{"compound": "orthorhombic CaV3O5", "space_group": "No. 63", "method": "a learned potential, on slabs that it relaxed and DFT didn't", "weighted surface energy ⟨γ⟩ from the Wulff construction (slabs optimised with an ML potential, not with DFT) [J/m²]": 1.51, "surface area share of the dominant form in the equilibrium morphology (slabs relaxed by ML potential, not DFT) [%]": 37, "Wulff shape flatness (MLIP-relaxed slabs, no DFT relaxation)": 1.04, "elongation of the Wulff polyhedron based on surface slabs relaxed by a machine-learned force field instead of DFT": 1.12, "Wulff shape sphericity (MLIP-relaxed slabs, no DFT relaxation)": 0.91}
{"compound": "Li4Ce3Ge4", "space_group": "Immm", "method": "a learned potential, on slabs that it relaxed and DFT didn't", "weighted surface energy ⟨γ⟩ from the Wulff construction (slabs optimised with an ML potential, not with DFT) [J/m²]": 1.179, "surface area share of the dominant form in the equilibrium morphology (slabs relaxed by ML potential, not DFT) [%]": 27, "Wulff shape flatness (MLIP-relaxed slabs, no DFT relaxation)": 1, "elongation of the Wulff polyhedron based on surface slabs relaxed by a machine-learned force field instead of DFT": 1.05, "Wulff shape sphericity (MLIP-relaxed slabs, no DFT relaxation)": 0.97}
{"compound": "Mn2P5O16", "space_group": "P2/c", "method": "a learned potential, on slabs that it relaxed and DFT didn't", "weighted surface energy ⟨γ⟩ from the Wulff construction (slabs optimised with an ML potential, not with DFT) [J/m²]": 0.72, "surface area share of the dominant form in the equilibrium morphology (slabs relaxed by ML potential, not DFT) [%]": 37, "Wulff shape flatness (MLIP-relaxed slabs, no DFT relaxation)": 1.09, "elongation of the Wulff polyhedron based on surface slabs relaxed by a machine-learned force field instead of DFT": 1.14, "Wulff shape sphericity (MLIP-relaxed slabs, no DFT relaxation)": 0.89}
{"compound": "orthorhombic Rb2Hg3Se4", "space_group": "No. 72", "system": "face: (1 0 1)", "method": "a learned potential, on slabs that it relaxed and DFT didn't", "weighted surface energy ⟨γ⟩ from the Wulff construction (slabs optimised with an ML potential, not with DFT) [J/m²]": 0.32, "surface area share of the dominant form in the equilibrium morphology (slabs relaxed by ML potential, not DFT) [%]": 43, "Wulff shape flatness (MLIP-relaxed slabs, no DFT relaxation)": 1.11, "elongation of the Wulff polyhedron based on surface slabs relaxed by a machine-learned force field instead of DFT": 1.299, "Wulff shape sphericity (MLIP-relaxed slabs, no DFT relaxation)": 0.93, "{101} contribution to the surface area of the equilibrium crystal shape (ECS), from slabs optimized with an ML potential rather than DFT [%]": 1}
{"compound": "orthorhombic Hf2CoCuGe2", "space_group": "No. 26", "method": "a learned potential, on slabs that it relaxed and DFT didn't", "weighted surface energy ⟨γ⟩ from the Wulff construction (slabs optimised with an ML potential, not with DFT) [J/m²]": 2.178, "surface area share of the dominant form in the equilibrium morphology (slabs relaxed by ML potential, not DFT) [%]": 24, "Wulff shape flatness (MLIP-relaxed slabs, no DFT relaxation)": 1.03, "elongation of the Wulff polyhedron based on surface slabs relaxed by a machine-learned force field instead of DFT": 1.01, "Wulff shape sphericity (MLIP-relaxed slabs, no DFT relaxation)": 0.96}
{"compound": "orthorhombic BiMn2O5", "space_group": "No. 55", "method": "a learned potential, on slabs that it relaxed and DFT didn't", "weighted surface energy ⟨γ⟩ from the Wulff construction (slabs optimised with an ML potential, not with DFT) [J/m²]": 1.06, "surface area share of the dominant form in the equilibrium morphology (slabs relaxed by ML potential, not DFT) [%]": 38, "Wulff shape flatness (MLIP-relaxed slabs, no DFT relaxation)": 1.12, "elongation of the Wulff polyhedron based on surface slabs relaxed by a machine-learned force field instead of DFT": 1.39, "Wulff shape sphericity (MLIP-relaxed slabs, no DFT relaxation)": 0.923}
{"compound": "tetragonal AgAl5Se8", "space_group": "No. 111", "method": "a learned potential, on slabs that it relaxed and DFT didn't", "weighted surface energy ⟨γ⟩ from the Wulff construction (slabs optimised with an ML potential, not with DFT) [J/m²]": 0.50, "surface area share of the dominant form in the equilibrium morphology (slabs relaxed by ML potential, not DFT) [%]": 48, "Wulff shape flatness (MLIP-relaxed slabs, no DFT relaxation)": 1.58, "elongation of the Wulff polyhedron based on surface slabs relaxed by a machine-learned force field instead of DFT": 1, "Wulff shape sphericity (MLIP-relaxed slabs, no DFT relaxation)": 0.82}
{"compound": "orthorhombic BiMg2VO6", "space_group": "No. 63", "system": "face: (0 1 0)", "method": "a learned potential, on slabs that it relaxed and DFT didn't", "weighted surface energy ⟨γ⟩ from the Wulff construction (slabs optimised with an ML potential, not with DFT) [J/m²]": 0.93, "surface area share of the dominant form in the equilibrium morphology (slabs relaxed by ML potential, not DFT) [%]": 32, "Wulff shape flatness (MLIP-relaxed slabs, no DFT relaxation)": 1.074, "elongation of the Wulff polyhedron based on surface slabs relaxed by a machine-learned force field instead of DFT": 1.2, "Wulff shape sphericity (MLIP-relaxed slabs, no DFT relaxation)": 0.94, "{010} contribution to the surface area of the equilibrium crystal shape (ECS), from slabs optimized with an ML potential rather than DFT [%]": 0.00}
{"compound": "monoclinic Ca4Fe3CrO10", "space_group": "No. 14", "method": "a learned potential, on slabs that it relaxed and DFT didn't", "weighted surface energy ⟨γ⟩ from the Wulff construction (slabs optimised with an ML potential, not with DFT) [J/m²]": 1.48, "surface area share of the dominant form in the equilibrium morphology (slabs relaxed by ML potential, not DFT) [%]": 19, "Wulff shape flatness (MLIP-relaxed slabs, no DFT relaxation)": 1.02, "elongation of the Wulff polyhedron based on surface slabs relaxed by a machine-learned force field instead of DFT": 1.086, "Wulff shape sphericity (MLIP-relaxed slabs, no DFT relaxation)": 0.97}
{"compound": "monoclinic HfO2", "space_group": "P21/c", "method": "a learned potential, on slabs that it relaxed and DFT didn't", "weighted surface energy ⟨γ⟩ from the Wulff construction (slabs optimised with an ML potential, not with DFT) [J/m²]": 1.57, "surface area share of the dominant form in the equilibrium morphology (slabs relaxed by ML potential, not DFT) [%]": 48, "Wulff shape flatness (MLIP-relaxed slabs, no DFT relaxation)": 1.1, "elongation of the Wulff polyhedron based on surface slabs relaxed by a machine-learned force field instead of DFT": 1.05, "Wulff shape sphericity (MLIP-relaxed slabs, no DFT relaxation)": 0.893}
{"compound": "Zr3AlC2 MAX phase", "system": "face: (0 0 1)", "method": "a learned potential, on slabs that it relaxed and DFT didn't", "weighted surface energy ⟨γ⟩ from the Wulff construction (slabs optimised with an ML potential, not with DFT) [J/m²]": 2.32, "surface area share of the dominant form in the equilibrium morphology (slabs relaxed by ML potential, not DFT) [%]": 45, "Wulff shape flatness (MLIP-relaxed slabs, no DFT relaxation)": 1, "elongation of the Wulff polyhedron based on surface slabs relaxed by a machine-learned force field instead of DFT": 1.01, "Wulff shape sphericity (MLIP-relaxed slabs, no DFT relaxation)": 0.93, "{001} contribution to the surface area of the equilibrium crystal shape (ECS), from slabs optimized with an ML potential rather than DFT [%]": 20.4}
{"compound": "orthorhombic CaSc2S4", "space_group": "No. 62", "method": "a learned potential, on slabs that it relaxed and DFT didn't", "weighted surface energy ⟨γ⟩ from the Wulff construction (slabs optimised with an ML potential, not with DFT) [J/m²]": 0.90, "surface area share of the dominant form in the equilibrium morphology (slabs relaxed by ML potential, not DFT) [%]": 33, "Wulff shape flatness (MLIP-relaxed slabs, no DFT relaxation)": 1.13, "elongation of the Wulff polyhedron based on surface slabs relaxed by a machine-learned force field instead of DFT": 1.009, "Wulff shape sphericity (MLIP-relaxed slabs, no DFT relaxation)": 0.93}
{"compound": "GaAlBi2", "space_group": "I-42d", "method": "a learned potential, on slabs that it relaxed and DFT didn't", "weighted surface energy ⟨γ⟩ from the Wulff construction (slabs optimised with an ML potential, not with DFT) [J/m²]": 0.56, "surface area share of the dominant form in the equilibrium morphology (slabs relaxed by ML potential, not DFT) [%]": 36, "Wulff shape flatness (MLIP-relaxed slabs, no DFT relaxation)": 1, "elongation of the Wulff polyhedron based on surface slabs relaxed by a machine-learned force field instead of DFT": 1.01, "Wulff shape sphericity (MLIP-relaxed slabs, no DFT relaxation)": 0.96}
{"compound": "V4Zn5", "space_group": "I4/mmm", "system": "face: (0 0 1)", "method": "a learned potential, on slabs that it relaxed and DFT didn't", "weighted surface energy ⟨γ⟩ from the Wulff construction (slabs optimised with an ML potential, not with DFT) [J/m²]": 2.02, "surface area share of the dominant form in the equilibrium morphology (slabs relaxed by ML potential, not DFT) [%]": 30, "Wulff shape flatness (MLIP-relaxed slabs, no DFT relaxation)": 1, "elongation of the Wulff polyhedron based on surface slabs relaxed by a machine-learned force field instead of DFT": 1.14, "Wulff shape sphericity (MLIP-relaxed slabs, no DFT relaxation)": 0.95, "{001} contribution to the surface area of the equilibrium crystal shape (ECS), from slabs optimized with an ML potential rather than DFT [%]": 5.2}
{"compound": "DyAg2In", "space_group": "Fm-3m", "method": "a learned potential, on slabs that it relaxed and DFT didn't", "weighted surface energy ⟨γ⟩ from the Wulff construction (slabs optimised with an ML potential, not with DFT) [J/m²]": 1.36, "surface area share of the dominant form in the equilibrium morphology (slabs relaxed by ML potential, not DFT) [%]": 38, "Wulff shape flatness (MLIP-relaxed slabs, no DFT relaxation)": 1, "elongation of the Wulff polyhedron based on surface slabs relaxed by a machine-learned force field instead of DFT": 1, "Wulff shape sphericity (MLIP-relaxed slabs, no DFT relaxation)": 0.98}
{"compound": "AlB2-type VB2", "space_group": "P6/mmm", "method": "a learned potential, on slabs that it relaxed and DFT didn't", "weighted surface energy ⟨γ⟩ from the Wulff construction (slabs optimised with an ML potential, not with DFT) [J/m²]": 2.63, "surface area share of the dominant form in the equilibrium morphology (slabs relaxed by ML potential, not DFT) [%]": 97.6, "Wulff shape flatness (MLIP-relaxed slabs, no DFT relaxation)": 1.1, "elongation of the Wulff polyhedron based on surface slabs relaxed by a machine-learned force field instead of DFT": 1, "Wulff shape sphericity (MLIP-relaxed slabs, no DFT relaxation)": 0.89}
{"compound": "monoclinic manganese(II) diarsenate", "space_group": "No. 12", "method": "a learned potential, on slabs that it relaxed and DFT didn't", "weighted surface energy ⟨γ⟩ from the Wulff construction (slabs optimised with an ML potential, not with DFT) [J/m²]": 0.74, "surface area share of the dominant form in the equilibrium morphology (slabs relaxed by ML potential, not DFT) [%]": 57, "Wulff shape flatness (MLIP-relaxed slabs, no DFT relaxation)": 1.19, "elongation of the Wulff polyhedron based on surface slabs relaxed by a machine-learned force field instead of DFT": 1.266, "Wulff shape sphericity (MLIP-relaxed slabs, no DFT relaxation)": 0.87}
{"compound": "monoclinic TbAlGe2O7", "space_group": "No. 14", "system": "face: (0 1 1)", "method": "a learned potential, on slabs that it relaxed and DFT didn't", "weighted surface energy ⟨γ⟩ from the Wulff construction (slabs optimised with an ML potential, not with DFT) [J/m²]": 1.41, "surface area share of the dominant form in the equilibrium morphology (slabs relaxed by ML potential, not DFT) [%]": 15, "Wulff shape flatness (MLIP-relaxed slabs, no DFT relaxation)": 1.08, "elongation of the Wulff polyhedron based on surface slabs relaxed by a machine-learned force field instead of DFT": 1.265, "Wulff shape sphericity (MLIP-relaxed slabs, no DFT relaxation)": 0.92, "{011} contribution to the surface area of the equilibrium crystal shape (ECS), from slabs optimized with an ML potential rather than DFT [%]": 0.00}
{"compound": "triclinic CuNbO3F", "space_group": "No. 2", "method": "a learned potential, on slabs that it relaxed and DFT didn't", "weighted surface energy ⟨γ⟩ from the Wulff construction (slabs optimised with an ML potential, not with DFT) [J/m²]": 0.81, "surface area share of the dominant form in the equilibrium morphology (slabs relaxed by ML potential, not DFT) [%]": 33, "Wulff shape flatness (MLIP-relaxed slabs, no DFT relaxation)": 1.27, "elongation of the Wulff polyhedron based on surface slabs relaxed by a machine-learned force field instead of DFT": 1.22, "Wulff shape sphericity (MLIP-relaxed slabs, no DFT relaxation)": 0.898}
{"compound": "tetragonal Sr2CuCrO3S", "space_group": "No. 129", "method": "a learned potential, on slabs that it relaxed and DFT didn't", "weighted surface energy ⟨γ⟩ from the Wulff construction (slabs optimised with an ML potential, not with DFT) [J/m²]": 1.01, "surface area share of the dominant form in the equilibrium morphology (slabs relaxed by ML potential, not DFT) [%]": 62, "Wulff shape flatness (MLIP-relaxed slabs, no DFT relaxation)": 1.26, "elongation of the Wulff polyhedron based on surface slabs relaxed by a machine-learned force field instead of DFT": 1, "Wulff shape sphericity (MLIP-relaxed slabs, no DFT relaxation)": 0.905}
{"compound": "orthorhombic Hf4GeC2", "space_group": "No. 63", "method": "a learned potential, on slabs that it relaxed and DFT didn't", "weighted surface energy ⟨γ⟩ from the Wulff construction (slabs optimised with an ML potential, not with DFT) [J/m²]": 2.24, "surface area share of the dominant form in the equilibrium morphology (slabs relaxed by ML potential, not DFT) [%]": 51, "Wulff shape flatness (MLIP-relaxed slabs, no DFT relaxation)": 1.023, "elongation of the Wulff polyhedron based on surface slabs relaxed by a machine-learned force field instead of DFT": 1.08, "Wulff shape sphericity (MLIP-relaxed slabs, no DFT relaxation)": 0.90}
{"compound": "orthorhombic Sc5Hf5Ge6", "space_group": "No. 38", "method": "a learned potential, on slabs that it relaxed and DFT didn't", "weighted surface energy ⟨γ⟩ from the Wulff construction (slabs optimised with an ML potential, not with DFT) [J/m²]": 1.88, "surface area share of the dominant form in the equilibrium morphology (slabs relaxed by ML potential, not DFT) [%]": 23, "Wulff shape flatness (MLIP-relaxed slabs, no DFT relaxation)": 1.193, "elongation of the Wulff polyhedron based on surface slabs relaxed by a machine-learned force field instead of DFT": 1.01, "Wulff shape sphericity (MLIP-relaxed slabs, no DFT relaxation)": 0.96}
{"compound": "BiGaO4", "space_group": "Cmmm", "method": "a learned potential, on slabs that it relaxed and DFT didn't", "weighted surface energy ⟨γ⟩ from the Wulff construction (slabs optimised with an ML potential, not with DFT) [J/m²]": 0.784, "surface area share of the dominant form in the equilibrium morphology (slabs relaxed by ML potential, not DFT) [%]": 78, "Wulff shape flatness (MLIP-relaxed slabs, no DFT relaxation)": 1.24, "elongation of the Wulff polyhedron based on surface slabs relaxed by a machine-learned force field instead of DFT": 1.18, "Wulff shape sphericity (MLIP-relaxed slabs, no DFT relaxation)": 0.84}
{"compound": "cubic La4Os6O19", "space_group": "No. 197", "method": "a learned potential, on slabs that it relaxed and DFT didn't", "weighted surface energy ⟨γ⟩ from the Wulff construction (slabs optimised with an ML potential, not with DFT) [J/m²]": 1.617, "surface area share of the dominant form in the equilibrium morphology (slabs relaxed by ML potential, not DFT) [%]": 66, "Wulff shape flatness (MLIP-relaxed slabs, no DFT relaxation)": 1, "elongation of the Wulff polyhedron based on surface slabs relaxed by a machine-learned force field instead of DFT": 1, "Wulff shape sphericity (MLIP-relaxed slabs, no DFT relaxation)": 0.96}
{"compound": "orthorhombic V2B3", "space_group": "No. 63", "method": "a learned potential, on slabs that it relaxed and DFT didn't", "weighted surface energy ⟨γ⟩ from the Wulff construction (slabs optimised with an ML potential, not with DFT) [J/m²]": 3.36, "surface area share of the dominant form in the equilibrium morphology (slabs relaxed by ML potential, not DFT) [%]": 57, "Wulff shape flatness (MLIP-relaxed slabs, no DFT relaxation)": 1.07, "elongation of the Wulff polyhedron based on surface slabs relaxed by a machine-learned force field instead of DFT": 1.05, "Wulff shape sphericity (MLIP-relaxed slabs, no DFT relaxation)": 0.92}
{"compound": "Ti3P-type Nb3Si", "space_group": "P42/n", "method": "a learned potential, on slabs that it relaxed and DFT didn't", "weighted surface energy ⟨γ⟩ from the Wulff construction (slabs optimised with an ML potential, not with DFT) [J/m²]": 2.764, "surface area share of the dominant form in the equilibrium morphology (slabs relaxed by ML potential, not DFT) [%]": 23, "Wulff shape flatness (MLIP-relaxed slabs, no DFT relaxation)": 1, "elongation of the Wulff polyhedron based on surface slabs relaxed by a machine-learned force field instead of DFT": 1.04, "Wulff shape sphericity (MLIP-relaxed slabs, no DFT relaxation)": 0.98}
{"compound": "Sc11Ge10", "space_group": "I4/mmm", "method": "a learned potential, on slabs that it relaxed and DFT didn't", "weighted surface energy ⟨γ⟩ from the Wulff construction (slabs optimised with an ML potential, not with DFT) [J/m²]": 1.44, "surface area share of the dominant form in the equilibrium morphology (slabs relaxed by ML potential, not DFT) [%]": 20, "Wulff shape flatness (MLIP-relaxed slabs, no DFT relaxation)": 1.083, "elongation of the Wulff polyhedron based on surface slabs relaxed by a machine-learned force field instead of DFT": 1, "Wulff shape sphericity (MLIP-relaxed slabs, no DFT relaxation)": 0.98}
{"compound": "triclinic As2Te3O11", "space_group": "No. 2", "method": "a learned potential, on slabs that it relaxed and DFT didn't", "weighted surface energy ⟨γ⟩ from the Wulff construction (slabs optimised with an ML potential, not with DFT) [J/m²]": 0.33, "surface area share of the dominant form in the equilibrium morphology (slabs relaxed by ML potential, not DFT) [%]": 56, "Wulff shape flatness (MLIP-relaxed slabs, no DFT relaxation)": 3.1, "elongation of the Wulff polyhedron based on surface slabs relaxed by a machine-learned force field instead of DFT": 1.4, "Wulff shape sphericity (MLIP-relaxed slabs, no DFT relaxation)": 0.68}
{"compound": "cubic Ti3Ta3N", "space_group": "No. 227", "method": "a learned potential, on slabs that it relaxed and DFT didn't", "weighted surface energy ⟨γ⟩ from the Wulff construction (slabs optimised with an ML potential, not with DFT) [J/m²]": 1.969, "surface area share of the dominant form in the equilibrium morphology (slabs relaxed by ML potential, not DFT) [%]": 28, "Wulff shape flatness (MLIP-relaxed slabs, no DFT relaxation)": 1, "elongation of the Wulff polyhedron based on surface slabs relaxed by a machine-learned force field instead of DFT": 1, "Wulff shape sphericity (MLIP-relaxed slabs, no DFT relaxation)": 0.97}
{"compound": "monoclinic ordered Ba1.75Sr1.25MoN4", "space_group": "No. 4", "method": "a learned potential, on slabs that it relaxed and DFT didn't", "weighted surface energy ⟨γ⟩ from the Wulff construction (slabs optimised with an ML potential, not with DFT) [J/m²]": 0.88, "surface area share of the dominant form in the equilibrium morphology (slabs relaxed by ML potential, not DFT) [%]": 47, "Wulff shape flatness (MLIP-relaxed slabs, no DFT relaxation)": 1.18, "elongation of the Wulff polyhedron based on surface slabs relaxed by a machine-learned force field instead of DFT": 1.11, "Wulff shape sphericity (MLIP-relaxed slabs, no DFT relaxation)": 0.875}
{"compound": "rhombohedral Nb2(PO4)3", "space_group": "No. 167", "system": "face: (1 0 4)", "method": "a learned potential, on slabs that it relaxed and DFT didn't", "weighted surface energy ⟨γ⟩ from the Wulff construction (slabs optimised with an ML potential, not with DFT) [J/m²]": 0.90, "surface area share of the dominant form in the equilibrium morphology (slabs relaxed by ML potential, not DFT) [%]": 38, "Wulff shape flatness (MLIP-relaxed slabs, no DFT relaxation)": 1.105, "elongation of the Wulff polyhedron based on surface slabs relaxed by a machine-learned force field instead of DFT": 1, "Wulff shape sphericity (MLIP-relaxed slabs, no DFT relaxation)": 0.94, "{104} contribution to the surface area of the equilibrium crystal shape (ECS), from slabs optimized with an ML potential rather than DFT [%]": 10}
{"compound": "orthorhombic Bi2Se3", "space_group": "Pnma", "method": "a learned potential, on slabs that it relaxed and DFT didn't", "weighted surface energy ⟨γ⟩ from the Wulff construction (slabs optimised with an ML potential, not with DFT) [J/m²]": 0.36, "surface area share of the dominant form in the equilibrium morphology (slabs relaxed by ML potential, not DFT) [%]": 37, "Wulff shape flatness (MLIP-relaxed slabs, no DFT relaxation)": 1.36, "elongation of the Wulff polyhedron based on surface slabs relaxed by a machine-learned force field instead of DFT": 1.271, "Wulff shape sphericity (MLIP-relaxed slabs, no DFT relaxation)": 0.88}